Simulation summary

RP Ca₃Ti₂O₇, (001) film at -2% biaxial strain, space group Cmc21
functional: r²SCAN+rVV10
remark: not checked against measurements
effective coordination number of Ti: 6
largest Ti displacement magnitude u_max from ideal positions: 0.07 Å
largest O displacement magnitude u_max from ideal positions: 0.45 Å

hydroxylated α-Al2O3(0001), with 15.3 bridging OH per nm², after adsorbing 4.4 HF per nm², removal of one surface atom as AlF3(g), 1.37 nm² cell
functional: HSE06//r²SCAN+rVV10
remark: not checked against measurements; a rebuilt layer, which a real surface needn't reach; an upper bound
ΔE_removal at the most favorable site found, with any ligands drawn from the surface: 3.74 eV

bare (100)-oriented silicon surface with asymmetric dimers in a primitive (2×2) pattern, C atom (bonded to 2 H, N and C) of intact adsorbed HNEtMe, θ = 0.85 nm⁻²
functional: r²SCAN ΔSCF on r²SCAN+rVV10 geometries
remark: not checked against measurements
core-level C 1s binding-energy shift (relative to C bonded to 2 H, N and C in gaseous HNEtMe): 0.17 eV
initial-state part of the C 1s shift (relative to C bonded to 2 H, N and C in gaseous HNEtMe): 2.16 eV
final-state (screening) part of the C 1s shift (relative to C bonded to 2 H, N and C in gaseous HNEtMe): -1.99 eV

gaseous NiClBr, name: bromochloronickel
functional: B2GP-PLYP-D3(BJ)//ωB97X-D3(BJ)
remark: not checked against measurements; not a one-electron transition, so may not be a spectrum's first strong band
vertical EA: 3.46 eV
VDE of the anion: 3.60 eV

gas-phase reaction Ti(tBu)(NMe2)3 → TiH(NMe2)3 + Me2C=CH2
functional: CCSD(T)//PBE0-D3(BJ)
remark: not checked against measurements
enthalpy of reaction at 298 K: 95.7 kJ/mol

SiMe3(NHSiMe3) adsorbed on bare AlN(10-10), coverage 0.59 per nm², reacted: split into Si2C5H16N (on Al and N) and CH3 (on Al), 1 Si-C bond opened
functional: r²SCAN+rVV10
remark: not checked against measurements; other products may be lower
reaction energy for chemisorption from the gas, with reaction at the surface (negative = exothermic): -3.66 eV

reaction Co(CO)* → Co* + CO* on Si-terminated CoSi2(111) precovered with 16.1 Si per nm², in-plane cell area 1.12 nm²
functional: rev-vdW-DF2
remark: this method missed its lab check on clean surfaces' barriers; the saddle has no imaginary mode on a rigid slab; the top lies below the separated reactants or products
ETS − EIS, with the adsorbed reactant as initial state: 1.75 eV
ETS − E(separately adsorbed products): -0.02 eV
ΔΔE_TS (covered − clean, each vs. gas phase): 0.76 eV

AlCl₃ on O-precovered Pt(111) (quarter monolayer, fcc hollows, 2×2 periodicity), molecular adsorbate, areal density 0.94 nm⁻²
functional: vdW-DF2
shortest Al-O bond length between adsorbate and surface: 1.84 Å

cyclo[C(CHCH₃)CHCHCHCHCH]* + O* → cyclo[C(CHCH₂)CHCHCHCHCH]* + OH* on Ru(101̄1)
functional: RPBE//rev-vdW-DF2
reaction barrier referenced to the separately adsorbed reactants: 1.44 eV

an extra Bi atom in organosilicate glass (SiCOH) with one methyl group to each Si, charge -1, Fermi level at mid-gap, mean over cells' lowest sites
functional: r²SCAN+rVV10 on r²SCAN geometries
remark: not checked against measurements; the glass is a bond-switching model
solution energy referenced to bulk Bi: 3.84 eV
dissolution energy with respect to a free Bi atom: 1.29 eV

amorphous Ga-Zn oxide (Ga:Zn = 5:1), O atom (bonded to 2 Ga and 2 Zn at 1.91 to 2.06 Å), defect-free, quenched sample 2
functional: DFT-r2SCAN
remark: such values missed their lab check; a learned potential made the glass
oxygen-17 quadrupolar coupling C_Q: 3.12 MHz
EFG asymmetry parameter η: 0.79

iron monoaluminide (FeAl) (No. 221)
functional: DFT-r2SCAN
Bader charge of Al (on the site beside 8 Fe and 6 Al): 1.93 e
Bader charge of Fe (on the site beside 8 Al and 6 Fe): -1.93 e

gas-phase reaction Zn(NMe2)2 → Zn(NMe2) + NMe2
functional: a collision-limit estimate on ωB97M(2)//PBE0-D3(BJ)
remark: not checked against measurements
maximum possible log10 k∞ at 200 °C, k∞ in s⁻¹: -13.0
maximum possible log10 k∞ at 300 °C, k∞ in s⁻¹: -7.2
maximum possible log10 k∞ at 400 °C, k∞ in s⁻¹: -3.1

single-atom Co on a free-standing graphene monolayer with a C divacancy, as adsorbed
functional: r²SCAN+rVV10
remark: this method missed its lab check
distance of the atom from the monolayer mid-plane: 0.53 Å

an isolated pair of neutral Zn and Sr atoms, lowest electronic state found, spin-unrestricted
functional: scalar-relativistic r²SCAN
S² expectation value at an internuclear distance of 0.6 Å: 6.01
S² expectation value at an internuclear distance of 0.7 Å: 2.02
S² expectation value at an internuclear distance of 0.8 Å: 2.01
S² expectation value at an internuclear distance of 0.9 Å: 2.01
S² expectation value at an internuclear distance of 1 Å: 2.01
S² expectation value at an internuclear distance of 1.1 Å: 2.01

W(110) + 14.2 Cl/nm² (adsorbed on the bare surface), surface area of 0.85 nm² per cell
functional: r²SCAN+rVV10
remark: a rebuilt layer, which a real surface needn't reach
pre-modification mean Bader charge of surface W that becomes bonded to 1 added Cl: -0.07 e
mean QTAIM (Bader) atomic charge of surface W in the modified surface, 1 added Cl attached: 0.28 e
starting mean length of the surviving W–W back bonds at surface W to which 1 added Cl will be bonded: 2.717 Å
mean bond distance from surface W carrying 1 added Cl to its back-bonded W neighbors, intact bonds, after modification: 2.712 Å